Calculated properties

* gaseous PHEt⁺, singlet, rearranged, cation of: ethylhydridophosphorus: ωB97X-D3(BJ) shortest P-H distance 1.415 Å, shortest P-C distance 1.808 Å
* gaseous PH(tBu)⁺, singlet, rearranged, cation of: (tert-butyl)hydridophosphorus: ωB97X-D3(BJ) shortest P-H distance 1.396 Å, shortest P-C distance 1.643 Å
* gaseous PH2(NHtBu): PBE0-D3(BJ) shortest P-H distance (centre to ligand) 1.420 Å, longest P-H distance (centre to ligand) 1.431 Å, P-N distance (centre to ligand) 1.692 Å, intrinsic atomic orbital charge on the central P 0.36 e, Bader charge on the central P 1.76 e